Relaxed structures from a DFT study of SiCl2N(C(CH3)(NCH3))(CH3) adsorbed on Co/Si-terminated CoSi2(110)

They can include metastable forms and reference structures, such as a clean host or a free molecule. Learned potentials proposed many of the starting structures, and made any amorphous part.

A slab (C4Cl2Co30H9N2Si61), relaxed in rev-vdW-DF2 with the first 54 atoms held:
108
Lattice="11.3475 0 0 -3.7825 10.6985 0 0 0 25" pbc="T T F"
Co 0 0 6
Si 6.935 0.446 6
Si 9.456 1.337 6
Co 5.043 1.783 6
Si 0.63 2.229 6
Si 3.152 3.12 6
Co -1.261 3.566 6
Si 5.674 4.012 6
Si 8.195 4.904 6
Co 3.783 5.349 6
Si -0.63 5.795 6
Si 1.891 6.687 6
Co -2.522 7.132 6
Si 4.413 7.578 6
Si 6.935 8.47 6
Co 2.522 8.915 6
Si -1.891 9.361 6
Si 0.63 10.253 6
Si 1.261 0.446 7.891
Co 8.195 0.892 7.891
Si 3.783 1.337 7.891
Si 6.304 2.229 7.891
Co 1.891 2.675 7.891
Si 8.826 3.12 7.891
Si 0 4.012 7.891
Co 6.935 4.458 7.891
Si 2.522 4.904 7.891
Si 5.043 5.795 7.891
Co 0.63 6.241 7.891
Si 7.565 6.687 7.891
Si -1.261 7.578 7.891
Co 5.674 8.024 7.891
Si 1.261 8.47 7.891
Si 3.782 9.361 7.891
Co -0.63 9.807 7.891
Si 6.304 10.253 7.891
Co 0 0 9.783
Si 6.935 0.446 9.783
Si 9.456 1.337 9.783
Co 5.043 1.783 9.783
Si 0.63 2.229 9.783
Si 3.152 3.12 9.783
Co -1.261 3.566 9.783
Si 5.674 4.012 9.783
Si 8.195 4.904 9.783
Co 3.783 5.349 9.783
Si -0.63 5.795 9.783
Si 1.891 6.687 9.783
Co -2.522 7.132 9.783
Si 4.413 7.578 9.783
Si 6.935 8.47 9.783
Co 2.522 8.915 9.783
Si -1.891 9.361 9.783
Si 0.63 10.253 9.783
Co 1.863 2.68 11.594
Co 6.927 4.455 11.605
Co 0.643 6.231 11.605
Si 1.26 0.463 11.681
Si 3.774 1.373 11.7
Si 6.234 2.274 11.748
Si 8.825 3.168 11.688
Si -0.012 4.023 11.694
Si 2.533 4.91 11.68
Si 5.033 5.759 11.675
Si 7.586 6.663 11.697
Si -1.243 7.552 11.684
Co 5.677 8.008 11.673
Si 1.283 8.424 11.657
Si 3.797 9.348 11.655
Si 6.293 10.238 11.67
Co 8.156 0.917 11.764
Co -0.587 9.831 11.776
Si 9.613 1.432 13.408
Si -1.99 9.258 13.442
Si 6.857 0.427 13.507
Si 2.989 3.175 13.51
Si 4.365 7.511 13.49
Si 6.976 8.439 13.529
Co 7.563 10.688 13.522
Si 0.66 2.281 13.58
Co -1.264 3.653 13.561
Si 5.76 4.074 13.58
Si 8.088 4.845 13.585
Co 3.797 5.308 13.562
Si -0.481 5.853 13.582
Si 1.881 6.646 13.579
Co -2.485 7.043 13.568
Co 2.546 8.887 13.56
Si 0.735 10.224 13.567
Co 4.953 1.923 13.71
N 4.328 0.584 15.092
N 6.788 0.61 15.477
C 5.46 1.335 15.526
H -1.439 10.686 15.466
Si 2.936 9.393 15.658
H 7.904 2.386 15.815
C 3.113 0.618 15.929
H 8.815 0.859 15.98
H 2.697 1.63 16.018
C 7.856 1.35 16.184
H 4.322 2.773 16.644
Cl 4.762 8.978 16.632
C 5.26 2.214 16.735
H 6.06 2.956 16.819
H 3.354 0.21 16.921
H 7.683 1.337 17.27
Cl 1.595 9.084 17.253
H 5.231 1.618 17.666

A slab (C4Cl2Co30H9N2Si61), relaxed in rev-vdW-DF2 with the first 54 atoms held:
108
Lattice="11.3475 0 0 -3.7825 10.6985 0 0 0 25" pbc="T T F"
Co 0 0 6
Si 6.935 0.446 6
Si 9.456 1.337 6
Co 5.043 1.783 6
Si 0.63 2.229 6
Si 3.152 3.12 6
Co -1.261 3.566 6
Si 5.674 4.012 6
Si 8.195 4.904 6
Co 3.783 5.349 6
Si -0.63 5.795 6
Si 1.891 6.687 6
Co -2.522 7.132 6
Si 4.413 7.578 6
Si 6.935 8.47 6
Co 2.522 8.915 6
Si -1.891 9.361 6
Si 0.63 10.253 6
Si 1.261 0.446 7.891
Co 8.195 0.892 7.891
Si 3.783 1.337 7.891
Si 6.304 2.229 7.891
Co 1.891 2.675 7.891
Si 8.826 3.12 7.891
Si 0 4.012 7.891
Co 6.935 4.458 7.891
Si 2.522 4.904 7.891
Si 5.043 5.795 7.891
Co 0.63 6.241 7.891
Si 7.565 6.687 7.891
Si -1.261 7.578 7.891
Co 5.674 8.024 7.891
Si 1.261 8.47 7.891
Si 3.782 9.361 7.891
Co -0.63 9.807 7.891
Si 6.304 10.253 7.891
Co 0 0 9.783
Si 6.935 0.446 9.783
Si 9.456 1.337 9.783
Co 5.043 1.783 9.783
Si 0.63 2.229 9.783
Si 3.152 3.12 9.783
Co -1.261 3.566 9.783
Si 5.674 4.012 9.783
Si 8.195 4.904 9.783
Co 3.783 5.349 9.783
Si -0.63 5.795 9.783
Si 1.891 6.687 9.783
Co -2.522 7.132 9.783
Si 4.413 7.578 9.783
Si 6.935 8.47 9.783
Co 2.522 8.915 9.783
Si -1.891 9.361 9.783
Si 0.63 10.253 9.783
Co 1.895 2.664 11.602
Co 0.63 6.239 11.597
Co -0.648 9.812 11.596
Si 1.232 0.448 11.726
Co 8.191 0.878 11.693
Si 3.775 1.327 11.686
Si 6.28 2.226 11.693
Si 8.84 3.122 11.659
Si 0.009 4.012 11.671
Co 6.938 4.454 11.702
Si 2.507 4.892 11.681
Si 5.028 5.788 11.698
Si 7.579 6.671 11.666
Si -1.264 7.575 11.683
Si 1.229 8.465 11.672
Si 3.758 9.349 11.695
Si 6.337 10.261 11.724
Co 5.705 8.044 11.826
Si 6.788 0.409 13.443
Si 9.537 1.421 13.423
Si 4.231 7.498 13.443
Si 0.71 2.258 13.542
Co -1.218 3.574 13.533
Si 5.583 3.971 13.483
Si 8.315 4.923 13.476
Co 2.428 8.887 13.537
Si -1.817 9.383 13.514
Co 4.984 1.766 13.564
Si 3.06 3.072 13.577
Co 3.72 5.304 13.555
Si -0.565 5.815 13.568
Si 1.778 6.636 13.601
Co -2.511 7.133 13.592
Si 7.065 8.474 13.599
Si 0.513 10.223 13.6
Co 0.009 0.044 13.684
H 4.73 9.694 14.972
N 6.819 9.499 15.193
Si 8.453 7.031 15.735
C 5.482 9.762 15.766
C 7.859 9.719 16.107
H 9.205 0.068 16.208
H -0.325 1.066 16.41
Cl 6.539 6.525 16.503
N -2.677 8.723 16.466
H 5.256 9.001 16.531
H -0.893 9.846 16.682
C 0.365 0.332 16.84
H 1.376 0.757 16.779
Cl -1.691 5.852 17.003
C -1.46 9.069 17.218
H -0.832 8.179 17.312
H 0.128 0.184 17.909
H -1.716 9.426 18.226

A slab (C4Cl2Co30H9N2Si61), relaxed in rev-vdW-DF2 with the first 54 atoms held:
108
Lattice="11.3475 0 0 -3.7825 10.6985 0 0 0 25" pbc="T T F"
Co 0 0 6
Si 6.935 0.446 6
Si 9.456 1.337 6
Co 5.043 1.783 6
Si 0.63 2.229 6
Si 3.152 3.12 6
Co -1.261 3.566 6
Si 5.674 4.012 6
Si 8.195 4.904 6
Co 3.783 5.349 6
Si -0.63 5.795 6
Si 1.891 6.687 6
Co -2.522 7.132 6
Si 4.413 7.578 6
Si 6.935 8.47 6
Co 2.522 8.915 6
Si -1.891 9.361 6
Si 0.63 10.253 6
Si 1.261 0.446 7.891
Co 8.195 0.892 7.891
Si 3.783 1.337 7.891
Si 6.304 2.229 7.891
Co 1.891 2.675 7.891
Si 8.826 3.12 7.891
Si 0 4.012 7.891
Co 6.935 4.458 7.891
Si 2.522 4.904 7.891
Si 5.043 5.795 7.891
Co 0.63 6.241 7.891
Si 7.565 6.687 7.891
Si -1.261 7.578 7.891
Co 5.674 8.024 7.891
Si 1.261 8.47 7.891
Si 3.782 9.361 7.891
Co -0.63 9.807 7.891
Si 6.304 10.253 7.891
Co 0 0 9.783
Si 6.935 0.446 9.783
Si 9.456 1.337 9.783
Co 5.043 1.783 9.783
Si 0.63 2.229 9.783
Si 3.152 3.12 9.783
Co -1.261 3.566 9.783
Si 5.674 4.012 9.783
Si 8.195 4.904 9.783
Co 3.783 5.349 9.783
Si -0.63 5.795 9.783
Si 1.891 6.687 9.783
Co -2.522 7.132 9.783
Si 4.413 7.578 9.783
Si 6.935 8.47 9.783
Co 2.522 8.915 9.783
Si -1.891 9.361 9.783
Si 0.63 10.253 9.783
Co 8.176 0.898 11.596
Co 6.937 4.448 11.602
Co 5.673 8.023 11.597
Si 1.236 0.434 11.695
Si 3.814 1.346 11.723
Si 6.273 2.232 11.726
Co 1.886 2.662 11.692
Si 8.818 3.111 11.687
Si -0.025 4.011 11.693
Si 2.535 4.906 11.66
Si 5.051 5.796 11.672
Co 0.634 6.239 11.703
Si 7.55 6.675 11.681
Si -1.276 7.571 11.698
Si 1.277 8.456 11.668
Si 3.779 9.359 11.684
Si 6.271 10.249 11.671
Co -0.599 9.827 11.826
Si 0.483 2.193 13.441
Si 3.23 3.206 13.423
Si -2.075 9.28 13.44
Si 7.008 0.472 13.514
Si 5.752 4.042 13.542
Co 3.824 5.359 13.533
Si -0.721 5.756 13.484
Si 2.01 6.711 13.479
Co 7.469 10.671 13.535
Si 9.337 1.309 13.601
Co 10.027 3.551 13.564
Si 8.102 4.855 13.577
Co 8.764 7.087 13.556
Si 4.478 7.599 13.568
Si 6.82 8.419 13.601
Co 2.534 8.921 13.596
Si 0.76 10.256 13.6
Co 5.049 1.828 13.684
H 2.194 0.759 14.962
N 4.284 0.584 15.189
Si 2.175 8.845 15.745
C 2.943 0.833 15.758
C 5.32 0.827 16.101
H 2.871 1.835 16.203
H 4.661 2.861 16.401
H 2.724 0.068 16.521
Cl 0.275 8.314 16.532
N 2.369 10.545 16.463
H 7.908 1.012 16.676
C 5.358 2.138 16.837
H 6.362 2.581 16.79
Cl 3.41 7.699 17.012
C 7.36 0.221 17.214
H 4.227 10.046 17.308
H 5.11 1.983 17.902
H 7.097 0.573 18.222

A slab (C4Cl2Co30H9N2Si61), relaxed in rev-vdW-DF2 with the first 54 atoms held:
108
Lattice="11.3475 0 0 -3.7825 10.6985 0 0 0 25" pbc="T T F"
Co 0 0 6
Si 6.935 0.446 6
Si 9.456 1.337 6
Co 5.043 1.783 6
Si 0.63 2.229 6
Si 3.152 3.12 6
Co -1.261 3.566 6
Si 5.674 4.012 6
Si 8.195 4.904 6
Co 3.783 5.349 6
Si -0.63 5.795 6
Si 1.891 6.687 6
Co -2.522 7.132 6
Si 4.413 7.578 6
Si 6.935 8.47 6
Co 2.522 8.915 6
Si -1.891 9.361 6
Si 0.63 10.253 6
Si 1.261 0.446 7.891
Co 8.195 0.892 7.891
Si 3.783 1.337 7.891
Si 6.304 2.229 7.891
Co 1.891 2.675 7.891
Si 8.826 3.12 7.891
Si 0 4.012 7.891
Co 6.935 4.458 7.891
Si 2.522 4.904 7.891
Si 5.043 5.795 7.891
Co 0.63 6.241 7.891
Si 7.565 6.687 7.891
Si -1.261 7.578 7.891
Co 5.674 8.024 7.891
Si 1.261 8.47 7.891
Si 3.782 9.361 7.891
Co -0.63 9.807 7.891
Si 6.304 10.253 7.891
Co 0 0 9.783
Si 6.935 0.446 9.783
Si 9.456 1.337 9.783
Co 5.043 1.783 9.783
Si 0.63 2.229 9.783
Si 3.152 3.12 9.783
Co -1.261 3.566 9.783
Si 5.674 4.012 9.783
Si 8.195 4.904 9.783
Co 3.783 5.349 9.783
Si -0.63 5.795 9.783
Si 1.891 6.687 9.783
Co -2.522 7.132 9.783
Si 4.413 7.578 9.783
Si 6.935 8.47 9.783
Co 2.522 8.915 9.783
Si -1.891 9.361 9.783
Si 0.63 10.253 9.783
Co 8.2 0.906 11.612
Co 6.933 4.45 11.598
Co 5.662 8.021 11.61
Si 1.257 0.447 11.688
Si 3.798 1.331 11.693
Si 6.314 2.233 11.697
Si 8.84 3.127 11.704
Si -0.01 4.004 11.701
Si 2.53 4.909 11.696
Si 5.055 5.791 11.687
Co 0.637 6.239 11.674
Si 7.559 6.684 11.678
Si -1.271 7.575 11.669
Si 1.289 8.47 11.699
Si 3.782 9.377 11.693
Co -0.612 9.803 11.674
Si 6.285 10.248 11.655
Co 1.869 2.664 11.79
Si 3.326 3.176 13.42
Si -1.989 9.316 13.435
Si 8.123 4.882 13.545
Si -0.704 5.799 13.465
Si 1.964 6.712 13.499
Co 8.794 7.117 13.543
Si 6.885 8.446 13.548
Si 0.724 10.279 13.477
Co 7.513 10.67 13.492
Si 7.046 0.472 13.593
Si 9.424 1.337 13.573
Co 5.105 1.789 13.562
Co 10.063 3.599 13.619
Si 5.771 4.055 13.604
Co 3.829 5.373 13.556
Si 4.48 7.607 13.558
Co 2.563 8.931 13.572
Si 0.538 2.215 13.769
N 1.359 2.281 15.487
H 2.894 0.776 15.566
H 1.212 0.221 15.802
Si -1.082 3.823 15.79
C 1.921 1.032 16.023
C 1.582 3.392 16.233
N 0.634 4.317 16.328
H 1.896 5.998 16.608
H 3.582 2.76 16.745
H 3.337 4.513 16.719
H 0.152 6.326 16.695
Cl 9.131 5.277 16.827
C 2.869 3.554 16.988
C 0.932 5.607 16.962
H 2.027 1.096 17.115
Cl 9.955 2.157 17.064
H 2.688 3.571 18.075
H 0.953 5.508 18.059
